Simulation summary

[HSE06@PBE] In2Al2PAs3 in Cm, (010) surface, 8.2 Å film: ionization potential = 5.6 eV
[HSE06@PBE] tetragonal YOF in P4/nmm, (100) surface, 9.5 Å film: ionization potential = 6.1 eV
[DFT-PBEsol] GaAlAs2, thin film exposing the (11-20) face, about 8 Å thick ({110} on the underlying cubic axes), with P for the outermost As: ionization potential = 5.4 eV
[HSE06@PBE] Ga3Se2S in Cm, no. 8, two-dimensional crystal, 2 layers (remark: doubtful): ionization potential = 6.2 eV
[DFT-PBEsol] Ga3PAs2 (100) surface in Imm2, no. 44, 3.9 Å film: ionization potential = 5.3 eV
[hybrid DFT (HSE06)] HgSe, thin film exposing the (110) face, about 9 Å thick, with Te for the outermost Se: ionization potential = 5.2 eV
[DFT-PBE] Sc2InN3 in P-3m1, (10-10) surface, 8.5 Å film: ionization potential = 3.7 eV
[DFT (LDA)] 2H-WSSe in P63mc, sheet, 1 layer (remark: doubtful): ionization potential = 5.3 eV
[revPBE] HfZrO4 in P21/m, (001) surface, 14.3 Å film (remark: doubtful: the cells may differ in a second way, such as a distortion that only some of them made, so their differences needn't come from the stated change): ionization potential = 5.7 eV
[DFT-PBE] Y3AlN4 (11-20) surface in R-3m, no. 166, 5.0 Å film: ionization potential = 3.1 eV
[DFT-PBEsol] CdZn3O4 (010) surface in Cm, no. 8, 8.3 Å film: ionization potential = 5.9 eV
[DFT-PBEsol] InGaSe2, two-dimensional crystal (remark: doubtful): ionization potential = 6.0 eV
[PBE0@PBE] clinopyroxene MgGeO3 in C2/c, (001) surface, 10.2 Å film: ionization potential = 8.1 eV
[hybrid DFT (HSE06)] MoS2, neutral point defect V(Mo) in a sheet, under -2.4% of biaxial strain in its plane, 36-atom cell: ionization potential = 6.0 eV
[DFT (LDA)] CaCl2, thin film exposing the (001) face, about 10 Å thick, with Ba for the outermost Ca: ionization potential = 5.6 eV
[HSE06@PBE] BaSiN2 (001) surface in Cmce, no. 64, 11.3 Å film: ionization potential = 4.1 eV
[DFT-PBE] alpha-quartz BeF2 (0001) surface in P3121, no. 152, 7.0 Å film: ionization potential = 9.7 eV
[DFT-PBEsol] α-NaFeO2-type KBiS2 (11-20) surface, 6.1 Å film: ionization potential = 4.3 eV
[PBE+D4] Bi2SbAsSeTe5 in Pm, no. 6, two-dimensional crystal, 2 layers (remark: doubtful): ionization potential = 4.9 eV
[DFT-PBE] Bi2Sb2SeTe5 (010) surface in Cm, no. 8, 8.6 Å film: ionization potential = 4.8 eV
[PBE+D3] Ga2TeSe in R3m, no. 160, two-dimensional crystal, 3 layers (remark: doubtful): ionization potential = 5.4 eV
[DFT-PBEsol] CdHg2S3 (11-20) surface in P3m1, no. 156, 8.3 Å film: ionization potential = 5.7 eV
[HSE06@PBE] hexagonal MoTe2, two-dimensional crystal, 3 layers: ionization potential = 4.9 eV [lab value: MoTe2 (P63/mmc): ionisation energy 4.9 eV ((0001) face, photoemission)]
[r2SCAN+D3(BJ)] cubic HgTe (110) surface in F-43m, no. 216, 11.5 Å film: ionization potential = 5.0 eV [lab value: HgTe (F-43m): ionisation energy 5.5 eV (photoelectric threshold)]